First-principles data

formula & symmetry & case & experiment & method & remark & result \\
\hline
dinickel boride (Ni2B) & Fm-3m & (111) surface plane, NM calculation & - & r2SCAN meta-GGA & - & vacuum work function 4.63 eV \\
Be2GeSiN4 & I-4 & - & - & r2SCAN meta-GGA & - & formation enthalpy -1.07 eV/atom \\
YIrCu & Imma & gap: HSE06 & - & Meep, on r2SCAN & - & mask-induced best-focus difference between two pitches 9.6 nm; photomask dense-line image contrast 94.2 % \\
TiSi39C40 & Cm & (001) surface plane & - & r2SCAN meta-GGA & may be polar & surface energy σ 3.87 J/m2 \\
BeGaAsTe & P3m1 & carriers: electrons & - & HSE06 hybrid DFT & - & smallest HSE06 direct gap between the first and second conduction bands near the band edge (up to 5 eV) 0.59 eV \\
L11 PtCu & - & - & PtCu (hongshiite, R-3m): density 15.75 g/cm³ & r2SCAN meta-GGA & - & mass per unit volume 15.77 g cm⁻³; energy above the convex hull of competing phases -24 meV atom⁻¹; cohesive energy 4.97 eV/atom; N(EF) 0.38 per eV per atom \\
PtRe2O6 & P-31m & - & - & r2SCAN meta-GGA & - & formation enthalpy -1.31 eV/atom \\
chalcopyrite magnesium germanium diphosphide & - & (116) surface plane & - & r2SCAN meta-GGA & may be polar & surface energy σ 0.89 J/m2 \\